Mg3Ir [P63/mmc], +4.5% biaxial strain in the (0001) plane, other dimensions held by DFT (PBEsol) -> average nearest-neighbour interatomic distance 2.693 Å, shortest center-to-vertex distance in the Mg coordination polyhedron 2.678 Å, maximum first-shell bond length around magnesium 3.087 Å
rhombohedral Ag3PS3 [#161], constrained to the Ag3AsS3 lattice by DFT (r2SCAN) -> average nearest-neighbour interatomic distance 2.274 Å, mean bond length between the P site and its 3 nearest neighbours 2.150 Å
trigonal Cd3Mg3SeTe5 [#156], applied [11-20]–[1-100] shear of +4.5% by DFT (PBE) -> average nearest-neighbour interatomic distance 2.785 Å, shortest center-to-vertex distance in the Cd coordination polyhedron 2.691 Å, maximum first-shell bond length around cadmium 2.868 Å
hexagonal C2HfSi [#186], +1.6% (0001) biaxial strain, out-of-plane dimension fixed by DFT (PBEsol) -> average nearest-neighbour interatomic distance 1.962 Å, shortest center-to-vertex distance in the Hf coordination polyhedron 2.093 Å, maximum first-shell bond length around hafnium 2.240 Å
TaPbSe2 [P-6m2], -3% uniaxial strain along [11-20], other dimensions held by DFT (LDA) -> average nearest-neighbour interatomic distance 2.655 Å, shortest center-to-vertex distance in the Ta coordination polyhedron 2.549 Å, maximum first-shell bond length around tantalum 2.566 Å
cubic strontium titanium oxide [#221], +2.4% (110) biaxial strain, out-of-plane dimension fixed by DFT (PBEsol) -> average nearest-neighbour interatomic distance 2.133 Å, shortest center-to-vertex distance in the O coordination polyhedron 1.971 Å, maximum first-shell bond length around oxygen 1.995 Å
orthorhombic MoS8W3 [#44], +2.4% axial strain along [001] at fixed cross-section by PBE+D3(BJ) -> average nearest-neighbour interatomic distance 2.408 Å, shortest center-to-vertex distance in the Mo coordination polyhedron 2.405 Å, maximum first-shell bond length around molybdenum 2.428 Å
low cristobalite (silicon dioxide), applied [110]–[001] shear of +1.12% by DFT (PBEsol) -> average nearest-neighbour interatomic distance 1.620 Å, shortest center-to-vertex distance in the Si coordination polyhedron 1.619 Å, maximum first-shell bond length around silicon 1.622 Å
In3GaBi4 [P-43m], on the lattice of In3GaSb4 by DFT (PBE) -> average nearest-neighbour interatomic distance 2.779 Å, mean bond length between the Bi site and its 4 nearest neighbours 2.830 Å
tetragonal BaO6Ru2Sr [#123], -4.5% (001) biaxial strain, out-of-plane dimension fixed by DFT (PBE) -> average nearest-neighbour interatomic distance 2.092 Å, shortest center-to-vertex distance in the O coordination polyhedron 1.916 Å, maximum first-shell bond length around oxygen 2.024 Å
WVS2Te2 [P3m1], +4.5% biaxial strain in the (0001) plane, other dimensions held by PBE+D3(BJ) -> average nearest-neighbour interatomic distance 2.526 Å, shortest center-to-vertex distance in the V coordination polyhedron 2.385 Å, maximum first-shell bond length around vanadium 2.385 Å
Na6BiSbO8 [P2], -4.5% biaxial strain in the (100) plane, other dimensions held by DFT (PBEsol) -> average nearest-neighbour interatomic distance 2.104 Å, shortest center-to-vertex distance in the O coordination polyhedron 1.944 Å, maximum first-shell bond length around oxygen 2.369 Å